Calculated properties

free-standing (101) slab of polar orthorhombic (Pca21) Hf0.5Zr0.5O2 with 8 cation layers, clean slab, biaxial strain of +1.5%, polar axis along c, alternating Hf/Zr layers by r2SCAN+rVV10 (remark: not checked against measurements; it may have no barrier to the lower form; only metastable) -> vacuum-level shift on going from the negatively to the positively polarised face -1.64 eV
a free-standing (101) film of 8 cation layers cut from polar orthorhombic (Pca21) HfO2, polar axis c, with 4 H2O taken up on each face and 1 × (H⁺ taken off on the positive face and H⁺ added on the negative face) per 36 Å² cell by PBEsol on r2SCAN+rVV10 geometries (remark: not checked against measurements; some molecules are loosely bound and turn easily; sensitive to the arrangement of H) -> vacuum-level shift on going from the negatively to the positively polarised face 1.48 eV
a free-standing (111) film of 5 cation layers cut from polar orthorhombic (Pca21) ZrO2, polar axis c, with 1 H2O taken up on each face per 46 Å² cell by PBEsol on r2SCAN+rVV10 geometries (remark: not checked against measurements; it may have no barrier to the lower form; sensitive to the arrangement of H; only metastable) -> vacuum-level shift on going from the negatively to the positively polarised face -1.42 eV